r2SCAN on r2SCAN+rVV10 geometries predicts that an Al atom (bonded to 2 C, and to O and Ru of the surface) of intact adsorbed AlHMe2 on O-precovered Ru(0001) (0.25 ML, hcp sites, 2×2) (coverage 0.99 per nm²) (remark: partly dissociated, with a bond stretched by over 18%; at best metastable, as a reacted form is lower) has a ground-state Bader charge of Al of 2.28 e, a QTAIM charge of Al in the presence of the core hole, including the hole's charge of 2.23 e and an adsorbate Bader electron gain in the core-hole state (overstates charge transfer) of 0.66.
r2SCAN on r2SCAN+rVV10 geometries gives a surface Al atom (bonded to 5 O, and to O of the adsorbate; 2.0 Å below the adsorbate-free surface's top heavy atom) beside intact adsorbed HCHO on a-Al2O3 (7.2 OH/nm²) (coverage 0.90 per nm²) (remark: one small patch, and a learned potential made the glass; the surface is metastable, as it has a lower form; at best metastable, as a reacted form is lower) a ground-state Bader charge of Al of 2.52 e and a QTAIM charge of Al in the presence of the core hole, including the hole's charge of 2.97 e.
r2SCAN on r2SCAN+rVV10 geometries gives a surface Al atom (bonded to 2 Al, and to 2 O and Cl of the adsorbate; 1.2 Å above the adsorbate-free surface's top heavy atom) beside reacted MoO2Cl2 (split into ClMo (on Al), 2 × O (on Al) and Cl (on Al)) on clean Al(111) surface (coverage 0.91 per nm²) (remark: other products may be lower) a ground-state Bader charge of Al of 1.64 e and a QTAIM charge of Al in the presence of the core hole, including the hole's charge of 1.26 e.
DFT (r2SCAN) gives Tc on Al's site in wurtzite AlN (space group P63mc) (charge 0, atom: Al with 4 N at 1.89 to 1.95 Å, 4.6 Å from the defect) a ground-state Bader charge of Al of 2.40 e and a defect-induced change in the Bader charge on aluminum of 0.00 e.
r2SCAN on r2SCAN+rVV10 geometries gives a surface Al atom (bonded to 6 Ru and 2 Al, and to N and Si of the adsorbate; 0.2 Å above the adsorbate-free surface's top heavy atom) beside reacted SiH3(NMe2) (split into C2H7NSi (on Al and Ru) and 2 × H (on Ru)) on clean RuAl(110) (coverage 1.00 per nm²) (remark: other products may be lower) a ground-state Bader charge of Al of 1.92 e and a QTAIM charge of Al in the presence of the core hole, including the hole's charge of 0.64 e.
r2SCAN on r2SCAN+rVV10 geometries gives a surface Al atom (bonded to 6 Ni and 4 Al, and to S of the adsorbate; level with the adsorbate-free surface's top heavy atom; one of 2 alike) beside adsorbed atomic S on clean NiAl(110) (coverage 1.08 per nm²) a ground-state Bader charge of Al of 1.68 e and a QTAIM charge of Al in the presence of the core hole, including the hole's charge of 0.24 e.
DFT (r2SCAN) gives an Al atom dissolved interstitially in amorphous Si4O5N2 (charge 0, mean over cells) (remark: a learned potential made the glass; charge or spin leaves the guest in some cells) a Bader charge of aluminum (Al) at the beginning of the diffusion hop of 2.05 e, a total spin moment at the initial state (IS) of the hop of 1 μ_B, a distance from Al to its nearest atom at the start of migration of 1.75 angstrom and an initial-state strain energy of the glass matrix for migration of 6.07 eV.
DFT (r2SCAN) predicts that an extra Al atom in amorphous SiOCN with 11% H (charge 0, mean over cells' lowest sites) (remark: the glass is a bond-switching model) has a QB(Al) of 1.73 e and a net spin magnetization of 1 μ_B.
r2SCAN on r2SCAN+rVV10 geometries gives an Al atom (in C4H10Al; bonded to 2 C, and to O of the surface) of reacted AlEt3 (split into C4H10Al (on O) and C2H5 (on Si)) on a-SiO2 (4.1 OH/nm²) (coverage 0.69 per nm²) (remark: one small patch, and a learned potential made the glass; the surface is metastable, as it has a lower form; other products may be lower) a ground-state Bader charge of Al of 2.29 e, a QTAIM charge of Al in the presence of the core hole, including the hole's charge of 2.36 e and an adsorbate Bader electron gain in the core-hole state (overstates charge transfer) of 0.21.